First-principles data

* Mn$_{2}$Rh$_{3}$Ge (space group P-3m1), neutral Mn$_\text{Rh}$ (next to 2 Ge and 6 Mn), calculated in a cell of 36 atoms: mBEEF electronic density of states near the Fermi level (within about 0.4 eV) 0.353 states/eV per atom, spin polarization near E$_{F}$ 37.41 %, total spin moment m$_{s}$ of the cell 58.05 Bohr magnetons, largest atomic spin magnetic moment 3.924 Bohr magnetons
* BaAgIn$_{6}$ (space group P4/mmm), neutral Va$_\text{Ba}$, calculated in a cell of 32 atoms: HSE06 electronic density of states near the Fermi level (within about 0.4 eV) 0.308 states/eV per atom
* Ti3VTe8 (space group R-3m): r²SCAN+D3(BJ) electronic density of states near the Fermi level (within about 0.4 eV) 0.478 states/eV per atom, spin polarization near E$_{F}$ 36.06 %, largest atomic spin magnetic moment 1.787 Bohr magnetons
* V6RhCu (space group Pm-3), neutral V-on-Cu antisite, 32-atom cell: r2SCAN electronic density of states near the Fermi level (within about 0.4 eV) 0.944 states/eV per atom